DFT results

r2SCAN+rVV10 gives UO2Cl2·H2O in P21/m a computed minimum direct band gap with spin-orbit coupling of 2.02 eV.